Simulation summary

crystal  symmetry  method  states at the Fermi level [per eV per atom]
Ba3Zn11  Immm  r2SCAN meta-GGA  0.49
tetragonal CoRh₉V₂  P4/mmm, No. 123  r2SCAN meta-GGA  0.72
orthorhombic B₄MnVW₂  Pmm2, No. 25  r2SCAN meta-GGA  0.33
Ta2MnB2  P4/mbm  r2SCAN meta-GGA  0.41
rhombohedral AgLa₆Te₈  R3̄, No. 148  r2SCAN+rVV10  0.45
orthorhombic Co₆ScTi₅  Immm, No. 71  r2SCAN meta-GGA  0.50
monoclinic Ag₄La₃Mg₂  C2/m, No. 12  r2SCAN meta-GGA  0.60
Mg3In2Sn  P4/mmm  r2SCAN meta-GGA  0.36